DFT results

PBEsol ΔSCF on r2SCAN geometries predicts that oxygen incorporated on the phosphorus sublattice paired with a phosphorus-on-indium antisite (OP–PIn) in cubic indium(III) phosphide (F-43m) (charge +1, atom: In with 1 O at 2.17 Å and 3 P at 2.55 to 2.58 Å, 2.2 Å from the defect) (remark: such values missed their lab check, which had only other elements; one k-point can split like atoms by about 0.3 eV) has an In 3d core-level shift (CLS) referenced to the ideal bulk crystal of 0.33 eV. ωB97M-V/SMD//B3LYP-D4 gives the third intermediate in the aqueous oxidation of the Cd-Se bond of Cd(OH)(H2O)2-SeH (a cluster model of CdSe) by Br2 (3 further explicit waters, etchant at 1 mol/L, multistep oxidation; at this point: with the bond whole and no new group other than water on the metal after the oxidant has split) a Wiberg bond index of the Cd–Se bond to the leaving group of 0.14, an IAO partial charge of the central Cd of 1.53 e and an IAO partial charge of the leaving selenium atom of 0.12 e.